r2SCAN with spin–orbit coupling predicts that electrons as charge carriers in monoclinic Sr2ScSbO6 has a Seebeck coefficient α for a doping density of 1e+18/cm³ at 900 K of -672 uV/K, a Seebeck coefficient α for a doping density of 1e+19/cm³ at 900 K of -474 uV/K, a Seebeck coefficient α for a doping density of 1e+20/cm³ at 900 K of -281 uV/K and a Seebeck coefficient α for a doping density of 1e+21/cm³ at 900 K of -116 uV/K.

DFT-r2SCAN predicts that monoclinic Ba2LaSbO6 (C2/m) has a frequency of the most intense IR-active phonon of 574 cm^-1, an integrated molar absorption coefficient of the strongest IR band of 1126 km/mol, a total integrated IR intensity of 8545 km/mol and a maximum polar-mode LO frequency ωLO of 683 cm^-1.

DFT-r2SCAN gives orthorhombic LiSiON (Pca21) a frequency of the most intense IR-active phonon of 834 cm^-1, an integrated molar absorption coefficient of the strongest IR band of 801 km/mol, a total integrated IR intensity of 3273 km/mol and a maximum polar-mode LO frequency ωLO of 1110 cm^-1.

DFT-r2SCAN predicts that matlockite-type yttrium oxychloride (temperature: 600 K) has an a-axis κph within one 100 nm crystallite of 3.2 W/m-K, a lattice contribution to the thermal conductivity along b within one grain of size 100 nm of 3.2 W/m-K and an intragranular κ_lat along the c axis (grain size 100 nm) of 0.82 W/m-K.

DFT-r2SCAN gives rhombohedral Ag2TiTeO6 (R3) an ω_max of 692 cm^-1, a frequency of the highest longitudinal optical (LO) mode at the Γ point of 688 cm^-1, a mean phonon frequency of 332 cm^-1, a ΘD from the first moment of the phonon DOS of 637 K, a largest gap in the phonon spectrum of 43 cm^-1 and a vibrational energy at 0 K of 61.7 meV/atom.

HSE06 with spin–orbit coupling predicts that valence-band holes in orthorhombic Y2Se2S (Cmcm) has a Seebeck coefficient α for a doping density of 1e+18/cm³ at 600 K of 524 uV/K, a Seebeck coefficient α for a doping density of 1e+19/cm³ at 600 K of 328 uV/K, a Seebeck coefficient α for a doping density of 1e+20/cm³ at 600 K of 152 uV/K and a Seebeck coefficient α for a doping density of 1e+21/cm³ at 600 K of 56 uV/K.

r2SCAN+U and HSE06 gives triclinic BiMgMnO6 (P-1) a maximum polar-mode LO frequency ωLO of 673 cm^-1.

PBEsol+U predicts that orthorhombic dicalcium cuprate (Ca2CuO3) (Immm) has an electronic contribution to the dielectric constant of 6.25, an ε_ion of 9.58, a real part of the refractive index of 2.50, a n_max − n_min of 1.079, a reflectance R (hν < Eg) of 0.184 and an electronic polarizability of 11.2 Å³ per formula unit.

DFT-r2SCAN predicts that aluminate sodalite Sr4Al6O12S (temperature: 300 K) has a phonon frequency below which 50% of the heat is carried of 91 cm^-1 and a phonon frequency below which 90% of the heat is carried of 463 cm^-1.

DFT-r2SCAN gives orthorhombic lanthanum metaphosphate (LaP3O9) (C2221) a heat of formation of -2.7 eV per atom.

DFT-r2SCAN gives Sr6Nb2O11 (P1) (remark: signs depend on the cell's orientation) a 22 component of the linear electro-optic tensor r of -0.78 pm/V, a 21 component of the linear electro-optic tensor r of -0.50 pm/V, a 62 component of the linear electro-optic tensor r of -0.42 pm/V, a 32 component of the linear electro-optic tensor r of 0.33 pm/V, a 61 component of the linear electro-optic tensor r of -0.31 pm/V and a 43 component of the linear electro-optic tensor r of 0.21 pm/V.

r2SCAN+rVV10 gives monoclinic stannous fluoroborate (Sn(BF4)2) (C2/m) (remark: has imaginary modes) a most negative phonon frequency of -84 cm^-1, an ω_max of 1198 cm^-1 and a frequency of the highest longitudinal optical (LO) mode at the Γ point of 1197 cm^-1.

DFT-r2SCAN predicts that orthorhombic BaMgSi (Pnma) (temperature: 300 K) has a lattice thermal conductivity κL of 2.4 W/m-K, a lattice thermal conductivity without isotope scattering of 2.4 W/m-K, a lattice thermal conductivity of a polycrystal with 100 nm grains of 1.7 W/m-K, a phonon thermal diffusivity of 1.7 mm²/s, a volumetric heat capacity at constant volume of 1.40 MJ/(m³ K) and an anharmonic linewidth/frequency (heat-capacity-weighted, %) of 2.3.

DFT-r2SCAN predicts that monoclinic CeP5 (P21/m) has an energy above hull (E_hull) of 0.0 meV/atom, a crystal binding energy relative to isolated atoms of 4.14 eV per atom and a volumetric mass density of 3.86 g/cm^3.

r2SCAN with spin–orbit coupling predicts that electrons as charge carriers in rhombohedral potassium metaborate (KBO2) (R-3c) has a Seebeck coefficient α for a doping density of 1e+18/cm³ at 600 K of -516 uV/K, a Seebeck coefficient α for a doping density of 1e+19/cm³ at 600 K of -320 uV/K and a Seebeck coefficient α for a doping density of 1e+20/cm³ at 600 K of -141 uV/K.

DFT-r2SCAN gives orthorhombic Ca3ZnAl4O10 (Pca21) a maximum Pockels coefficient r_max of 0.27 pm/V, a max. electro-optic FOM (n³r) of 1.35 pm/V and a maximum n³r/ε with ε along the applied field of 0.14 pm/V.